r2SCAN gives MgNi5Zn4 in P4/mmm an intraband plasma frequency of 5.61 eV, an rms Fermi velocity ⟨v_F²⟩^(1/2) of 7.05 ×10⁵ m/s, a product of resistivity and mean free path of 11.7 ×10⁻¹⁶ Ω m², a smallest principal plasma frequency of 5.43 eV, a maximum plasma energy ħω_p of 5.96 eV and a resistivity–mean free path product along the best axis of 10.1 ×10⁻¹⁶ Ω m².

r2SCAN gives YCo6P4 in P-6m2 a maximum ρλ over the transport axes of 70.8 ×10⁻¹⁶ Ω m².